First-principles data

a-InGaZnO4 at a low density of 5.24 g/cm³, O atom (bonded to 2 Ga and 1 Zn; 3.83 Å from the defect) at interstitial H (charge +1; as a hydroxyl; nearest metals Ga at 2.4 Å, Ga at 2.5 Å, Zn at 2.9 Å, Zn at 3.1 Å and Ga at 3.2 Å) by HSE06 on r2SCAN geometries (remark: such values missed their lab check; a learned potential made the glass; the sign means little, as η is near 1) => C_Q (e²qQ/h) of ¹⁷O 4.55 MHz